DFT results

According to r2SCAN+rVV10, silver zinc tin sulfide (Ag$_2$ZnSnS$_4$) (I-42m) has a bulk modulus of 65 GPa.

According to r2SCAN, lanthanum niobium oxide (LaNb$_2$O$_6$) (P-1) has a bulk modulus of 118 GPa.

According to r2SCAN+rVV10, Cs3InAs2 (Ibam) has a bulk modulus of 17 GPa.

According to r2SCAN+rVV10, thallium aluminum selenide (Tl$_5$Al$_3$Se$_8$) (P-42m) has a bulk modulus of 33 GPa.

At the r2SCAN level, the Ta-Mo-Fe compound Ta$_4$MoFe (P4/mmm) shows a bulk modulus of 219 GPa.

According to r2SCAN, β-ZnNi (Pm-3m) has a bulk modulus of 170 GPa.

At the r2SCAN level, YNi4Al (Cmmm) shows a bulk modulus of 152 GPa.

According to r2SCAN, titanium vanadium carbide (TiV$_5$C$_4$) (C2/m) has a bulk modulus of 232 GPa.

At the r2SCAN level, Mo3Se4 (R-3) shows a bulk modulus of 31 GPa.

According to r2SCAN, potassium sodium tin selenide (K$_3$NaSn$_3$Se$_8$) (P4/nbm) has a bulk modulus of 17 GPa.

According to r2SCAN, zirconium niobium silicide (Zr$_2$NbSi$_2$) (P4/mbm) has a bulk modulus of 159 GPa.

According to r2SCAN, copper gallium sulfide (Cu$_3$GaS$_4$) (I-42m) has a bulk modulus of 88 GPa.

At the r2SCAN+rVV10 level, scheelite ZrGeO$_4$ shows a bulk modulus of 234 GPa. As measured, it has a bulk modulus of 238 GPa.

According to r2SCAN+U, lithium manganese fluoride (Li$_2$Mn$_3$F$_8$) (P-1) has a bulk modulus of 68 GPa.

At the r2SCAN level, Sn$_3$SiO$_5$ (Cc) shows a bulk modulus of 30 GPa.

According to r2SCAN, magnesium mercury sulfide (MgHgS$_2$) (P-4m2) has a bulk modulus of 59 GPa.